{"formula": "Al3CoSc2(10-10) surface", "sg": "P6_3/mmc, #194", "case": "13.6 Å slab", "xc": "PBEsol", "E_surf [J m⁻²]": 1.56}
{"formula": "Ag3Sc2(110) surface", "sg": "I4/mmm, #139", "case": "4.9 Å slab", "xc": "HSE06", "remark": "doubtful: it includes the strain energy of another functional's geometry", "E_surf [J m⁻²]": 1.14}
{"formula": "PdZr6Te2(10-10) surface", "sg": "P-62m, #189", "case": "20.0 Å slab", "xc": "HSE06", "remark": "doubtful: it includes the strain energy of another functional's geometry", "E_surf [J m⁻²]": 1.42}
{"formula": "Ta10Ge7", "sg": "P-31m", "case": "(10-11) surface, 8.4 Å film", "xc": "r2SCAN", "E_surf [J m⁻²]": 1.86}
{"formula": "Ti2CAs(11-20) surface", "sg": "R-3m, #166", "case": "4.8 Å slab", "xc": "BEEF-vdW", "remark": "doubtful: it includes the strain energy of another functional's geometry", "E_surf [J m⁻²]": 1.90}
{"formula": "Ni2Ta2GeSi(010) surface", "sg": "Pmc2_1, #26", "case": "7.1 Å slab", "xc": "SevenNet-0 (machine-learned potential)", "E_surf [J m⁻²]": 1.96}
{"formula": "Rb2AgNbS4", "sg": "Fddd", "case": "(100) surface, 5.8 Å film", "xc": "PET-OMat-S (machine-learned potential)", "E_surf [J m⁻²]": 0.77}
{"formula": "Sn4AgCo2(10-11) surface", "sg": "R-3m, #166", "case": "10.7 Å slab", "xc": "HSE06", "remark": "doubtful: it includes the strain energy of another functional's geometry", "E_surf [J m⁻²]": 1.01}
{"formula": "Ag2Au5(001) surface", "sg": "C2/c, #15", "case": "3.7 Å slab", "xc": "rev-vdW-DF2", "remark": "doubtful: it includes the strain energy of another functional's geometry", "E_surf [J m⁻²]": 1.23}
{"formula": "Ta2Si (ditantalum silicide)", "sg": "I4/mcm, #140", "case": "(100) facet, 6.1 Å slab", "xc": "PET-OMAD-S (machine-learned potential)", "E_surf [J m⁻²]": 3.29}
{"formula": "Sr5Mg4Zn", "sg": "P4/mmm", "case": "(101) surface, 8.0 Å film", "xc": "MACE-MPA-0 (machine-learned potential)", "E_surf [J m⁻²]": 0.43}
{"formula": "VCuO3(010) surface", "sg": "Cm, #8", "case": "7.8 Å slab", "xc": "r2SCAN", "remark": "doubtful: it includes the strain energy of another functional's geometry", "E_surf [J m⁻²]": 0.92}